Simulation summary

* hexagonal La2O3 (space group P-3m1), nitrogen substituting for oxygen (NO): r2SCAN (remark: the host may rearrange around N_O(+7); N_O(+7) may not be converged; the host may rearrange around N_O(+5); N_O(+5) may not be converged) transition level above valence band (+7/+5) -0.38 eV